Compound & Space group & Case & Functional & Remark & Result & lab value \\
\hline
Cs2HAuCl6 & I4/mmm & - & HSE06 & - & average volume per atom 30.5 A^3/atom & - \\
Ag1 Mn1 S2 & No. 160 & - & SCAN & - & electronic density of states near the Fermi level (within about 0.2 eV) 0.329 states/eV per atom; ⟨v_F⟩ 3.067 10⁵ m/s & - \\
Al1 In3 P3 Sb1 & No. 6 & - & mBJ & - & CBM effective mass 0.14 mₑ & - \\
Pd3 Pt2 Ru1 Si3 & No. 38 & - & rVV10 & - & electronic density of states near the Fermi level (within about 0.2 eV) 0.519 states/eV per atom & - \\
As1 Ba2 Cu2 F2 Sb1 & No. 99 & - & optB88-vdW & - & electronic density of states near the Fermi level (within about 0.2 eV) 0.352 states/eV per atom & - \\
Al2 Co3 Mn1 & No. 123 & - & LDA & doubtful: it includes the strain energy of another functional's geometry & E_f -0.40 eV/atom & - \\
Al1 Cd1 Mg6 & No. 123 & - & r2SCAN & - & incompressibility 47 GPa & - \\
Cr1 Nb1 Pt6 & No. 187 & - & PBEsol & - & elastic constant C33 412.6 GPa; elastic constant C44 72.20 GPa; maximum local spin moment 2.804 μB; ν (Hill average) 0.344; longitudinal wave speed c_L in a polycrystal 4.641 km s⁻¹; isotropic aggregate V_S 2.265 km s⁻¹ & - \\
Sc2Al3SiGe & P1 & - & r2SCAN & - & average volume per atom 17.3 A^3/atom & - \\
MgZrCoIn & F-43m & - & LDA & - & CBM effective mass 1.22 mₑ & - \\
chalcopyrite AgInSe2 & I-42d & - & WC & doubtful: it includes the strain energy of another functional's geometry & E_f -0.37 eV/atom & formation enthalpy -241.8 kJ/mol, or -0.6265 eV/atom \\
S1 Se1 Sn6 Te4 & No. 164 & - & vdW-DF2 & - & CBM effective mass 0.13 mₑ & - \\
Ca1 Fe1 O6 Sb2 & No. 146 & - & LAK & - & R(589 nm) 11.74 %; refractive index at 589 nm 2.012; Im(ñ) at 589 nm 0.216; refractive index at 193 nm 2.043; Im(ñ) at 193 nm 0.822 & - \\
SnSiN2 & Ima2 & at 10 GPa & evGW0@PBEsol & - & theoretical E_g 0.70 eV & - \\
2H-YCuO2 & P63/mmc & -2.4% biaxial strain in the (10-10) plane & G0W0+BSE & - & ground-state direct-exciton binding energy 0.890 eV; optical gap (lowest bright exciton) 3.625 eV; refractive index at λ = 589 nm from the Bethe–Salpeter equation 2.320 & - \\
Ge2 Li1 P3 & No. 9 & - & PET-MAD-S 1.6 (machine-learned potential) & - & incompressibility 56 GPa & - \\
Al3 Co2 Cu1 & No. 123 & +1.5% (100) biaxial strain, out-of-plane dimension fixed & AM05 & - & electronic density of states near the Fermi level (within about 0.2 eV) 0.437 states/eV per atom; ΔE vs. the undeformed cell 5.971 meV per atom; mean in-plane normal stress in the tension-positive convention 5.261 GPa & - \\
Sc4Sb2PSe & P4/mmm & - & HSE06 & - & electronic density of states near the Fermi level (within about 0.2 eV) 0.221 states/eV per atom & - \\
L12 Fe₃Ga & - & uniaxial strain ∥ [111]: +1.5% & HISS & doubtful: the cells may be in different spin or electronic states, so their differences needn't come from the stated change & electronic density of states near the Fermi level (within about 0.2 eV) 0.366 states/eV per atom; spin polarisation of the electronic states near the Fermi level -35.00 %; maximum local spin moment 2.934 μB & unstrained Fe3Ga (Fm-3m): ordered moment 1.5 μB (for Fe, 298 K, site A) \\
Au5 K7 O16 Sb4 & No. 3 & - & HSE06 & - & theoretical E_g 2.18 eV & - \\
Ge2 In2 O7 & No. 12 & external pressure of 9 GPa & GW (G0W0 from HSE06) & - & theoretical E_g 5.17 eV & Ge2 In2 O7 (C2/m) at ambient pressure: band gap 4.43 eV \\
Ag1 F3 Li2 & No. 164 & external pressure of 6 GPa & LDA & - & average volume per atom 8.9 A^3/atom & - \\
Hf1 In1 Pd2 & No. 123 & - & MACE-MPA-0 (machine-learned potential) & - & incompressibility 94 GPa & - \\
Bi1 Cu1 O2 & No. 11 & -1.5% equibiaxial strain in (001) & PET-OMAD-S (machine-learned potential) & - & ΔE vs. the undeformed cell 1.978 meV per atom; mean in-plane normal stress in the tension-positive convention -1.264 GPa & - \\
Li1 S1 Sb1 & No. 11 & - & LDA & - & lowest optical phonon frequency at Γ (imaginary shown as negative) 36.18 cm-1 & - \\
I1 Sb1 Se1 & No. 186 & - & r²SCAN+D3(BJ) & - & theoretical lowest direct band-gap energy E_dir 1.448 eV & - \\
Br4 C4 S3 & No. 2 & - & HSE06+D3 & doubtful & hole effective mass (harmonic mean over directions) 3.398 mₑ & - \\
Co2 Hf3 Pd2 Si5 & No. 25 & - & r2SCAN & - & electronic density of states near the Fermi level (within about 0.4 eV) 0.409 states/eV per atom & - \\
Ag2 As1 Cs4 P1 & No. 38 & - & PBEsol & - & E_f -0.35 eV/atom & - \\
PtV2Se6 & C2/m & spins ferromagnetic & rev-vdW-DF2 & - & E_f -0.57 eV/atom & - \\
ordered Al₀.₅Ga₀.₅Br₃ & No. 225 & - & r2SCAN & - & theoretical E_g 0.00 eV & - \\
Mg2ZnCdO4 & C2/m & - & B1WC & - & median optical transition energy 10.47 eV & - \\